{"formula": "CaSiCl6", "sg": "R-3, No. 148", "xc": "PBEsol", "hole mass (harmonic mean over directions) [m_e]": 3.462}
{"formula": "YTi4Mn5", "sg": "P4/mmm, No. 123", "xc": "PBEsol", "density of states within about 0.2 eV of the Fermi level [states/eV per atom]": 1.067, "spin polarisation near the Fermi level [%]": -55.06, "largest spin moment on one atom [μB]": 1.582}
{"formula": "BiSb3S3Te3", "sg": "Pm, No. 6", "xc": "r2SCAN+D3(BJ)", "formation energy [eV/atom]": -0.23}
{"formula": "Ba6SnO8", "sg": "Fm-3m", "xc": "r2SCAN", "volume [Å³/atom]": 20.9}
{"formula": "ZrNbMo2S8", "sg": "P-6m2, No. 187", "xc": "HSE06+D3(BJ)", "calculated band gap [eV]": 0.00}
{"formula": "C5H12O4", "sg": "I-4, No. 82", "case": "under 4 GPa pressure", "xc": "DSH", "calculated smallest direct gap [eV]": 9.467}
{"formula": "WMoRuCu", "sg": "Pmm2, No. 25", "case": "under 5 GPa pressure", "xc": "r2SCAN", "density of states within about 0.2 eV of the Fermi level [states/eV per atom]": 0.696, "mean Fermi velocity [10⁵ m/s]": 4.237}
{"formula": "NaRbLa2O4", "sg": "P-6m2, No. 187", "xc": "PBEsol", "remark": "doubtful: the cell is unstable against strain in DFT", "elastic constant C11 [GPa]": 150.5, "elastic constant C12 [GPa]": 74.65, "elastic constant C13 [GPa]": 27.06, "elastic constant C33 [GPa]": 103.3, "elastic constant C44 [GPa]": -7.18}